Computed values

At the r2SCAN+D3(BJ) level, AlB3N4 in C2/m (at 6 GPa) shows an a of 24.15 angstrom, a unit-cell parameter b of 2.581 angstrom, a length of lattice vector c of 4.430 angstrom, a mass per unit volume of 2.778 g/cm^3, an average nearest-neighbor distance of 1.486 angstrom and a smallest first-neighbour distance of boron of 1.366 angstrom. At the DFT (PBE) level, hexagonal silica in P6₃22 (at 2 gigapascals) shows an a of 4.978 angstrom, a length of lattice vector c of 8.609 angstrom, a mass per unit volume of 2.160 g/cm^3, an average nearest-neighbor distance of 1.616 angstrom, a smallest first-neighbour distance of silicon of 1.609 angstrom and a longest center-to-vertex distance in the Si coordination polyhedron of 1.623 angstrom. Measurements on SiO2 (phase not stated) at ambient pressure find a density of 2.6 g/cm³ (298 K). Measurements on SiO2 (β-tridymite (intermediate), P6322) at ambient pressure find a = 5.01 Å.